## In₂Ga₆P₇As (space group Cm), neutral indium vacancy (next to 4 P), 32-atom supercell, referenced to the pure elements
HSE06 results
remark: doubtful: it includes the strain energy of another functional's geometry
formation energy E_f: 4.79 eV

## Hf₃ZnO (space group Cmcm)
r2SCAN results
electronic density of states near the Fermi level (within about 0.4 eV): 0.543 states/eV per atom
G_Hill: 90.56 GPa
VRH Young's modulus: 228.8 GPa
ν (Hill average): 0.263
speed of sound (longitudinal, polycrystalline): 4.715 km s⁻¹
transverse sound velocity vt of the polycrystalline aggregate: 2.674 km s⁻¹

## MgTi₄N₅ (010) surface (space group Immm), thickness t = 6.3 Å
r2SCAN+rVV10 results
specific surface energy: 1.64 J/m^2

## Ge8S3Se5 (space group P1)
B1WC results
calculated widest DOS gap near the Fermi level EF: 1.717 eV
calculated E_gap (HOMO-LUMO): 1.717 eV

## Ag₃Cu₄ (space group I4/mmm), nickel at the silver position (12-fold site), 1 of 15 replaced
PBEsol results
electronic density of states near the Fermi level (within about 0.4 eV): 0.317 states/eV per atom

## MgAgInSe₃ (space group Cm)
PET-OMat-S (machine-learned potential) results
bulk elastic modulus: 43 GPa

## Sc₂ZrN₃ (space group P-3m1), lead at the zirconium position, 1 of 4 replaced
BEEF-vdW results
energy of substitution: 7.14 eV

## Li₄SrAs₂ (space group R-3m)
PBEsol results
remark: without LO-TO splitting
highest Γ-point phonon frequency: 427 cm^-1